DFT results

Compound; Symmetry; System; Functional; Remark; Result
Ni7Ge2Si2; P3m1; -; DFT-PBEsol; -; density of states within about 0.4 eV of the Fermi level 0.516 states/eV per atom
sodium pyrosilicate (Na6Si2O7); C2/m; -; GW (G₀W₀@r2SCAN); -; calculated band gap 5.12 eV
antiperovskite Ba3SnO; Pm-3m; +2.4% biaxial strain in the (110) plane; DFT-r2SCAN; -; "density 5.364 g/cm³; mean distance to the nearest neighbour 2.973 Å; shortest distance from Sn to its first shell of neighbours 3.818 Å; longest distance from Sn to its first shell of neighbours 3.959 Å; strain normal to the (110) plane -1.234 %"
ScNi5; P6/mmm; -; DFT (LDA); -; net magnetic moment 0.24 μB per atom
TaNi2Al3; P4/mmm; -; RPA@r2SCAN; -; formation energy -0.49 eV per atom
Hf3Si3N8; C2; -; DFT-PBEsol; -; mean electron effective mass 0.63 electron masses
Ni2CuAl; P2/m; -; DFT-r2SCAN; -; volume 11.4 Å³ per atom
C2H6Zn; P2_1/c; at 4 GPa; HSE12; -; calculated band gap 5.53 eV
YBrClI; P-1; +0.5% uniaxial strain along [010]; HSE06+D3(BJ); doubtful; hole mass (harmonic mean over directions) 3.595 m_e
TaPt6Sn; P4/mmm; (001) plane strained biaxially by -4.5%, remaining dimensions unchanged; DFT-r2SCAN; -; "density of states within about 0.2 eV of the Fermi level 0.513 states/eV per atom; energy relative to the unstrained cell 128.1 meV/atom; mean in-plane stress, positive in tension -32.16 GPa"
Hf3ZrS7Se; P3m1; -; PET-OMat-S+D3(BJ) (machine-learned potential); without LO-TO splitting; highest zone-center phonon frequency 347 cm⁻¹
BaAgPO4; I-4; -; BLYP; doubtful; hole mass (harmonic mean over directions) 7.026 m_e
MnFe3S4; P-42m; -; DFT-HSE06; -; largest spin moment on one atom 4.082 μB
C2N2S; Pbca; +2% (100) biaxial strain; r2SCAN+D3(BJ); -; "energy relative to the unstrained cell 0.871 meV/atom; mean in-plane stress, positive in tension 0.405 GPa"
Zn3S2Se; R3m; -; DFT-r2SCAN; -; mean electron effective mass 0.17 electron masses
C4H20Cl6Ir2O6; P-1; +3% [100] uniaxial strain; r2SCAN+rVV10+SOC; doubtful; mean electron effective mass 4.23 electron masses